Formula, Space group, System, Theory, Remark, Energy of formation [eV]
trigonal UV2O6, "P-31m, no. 162", "neutral vacancy on the O sublattice (v_O), supercell size: 27 atoms, reference: pure elements", PBEsol, -, 5.06
orthorhombic Sc2Ga5Al, "Pbam, no. 55", "neutral antisite Ga on the Al sublattice (Ga_Al), supercell size: 32 atoms, reference: pure elements", r2SCAN, -, 0.00
tetragonal W2B (tungsten hemiboride), "I4/mcm, no. 140", "neutral vacancy on the W sublattice (V_W), W-rich case, periodic cell with 24 atoms", r2SCAN, -, 2.65
tetragonal Ti4CuAl, "P4/mmm, no. 123", "neutral vacancy on the Cu sublattice (V_Cu), supercell size: 24 atoms, reference: pure elements", MS0, doubtful: it includes the strain energy of another functional's geometry, 1.63